DFT results

Crystal	Symmetry	System	Theory	Computed least direct gap [eV]	lab value
Sr<sub>2</sub>CdGe<sub>2</sub>OS<sub>6</sub>	P-42<sub>1</sub>m, #113	based on the r2SCAN crystal structure	evGW0	4.63	band gap = 3.13 eV (tetragonal)
Ba<sub>4</sub>B<sub>11</sub>O<sub>20</sub>F	Cmc2<sub>1</sub>, #36	based on the r2SCAN crystal structure	HSE06 with spin-orbit coupling	6.69	-